Y3Ni7B2 (P63/mmc): theory against experiment

Lattice constant c
- experiment: 14.343 Å (298 K)
- calculated, DFT (PBE): 14.29 Å

Lattice constant a
- experiment: 5.128 Å (298 K)
- calculated, DFT (PBE): 5.081 Å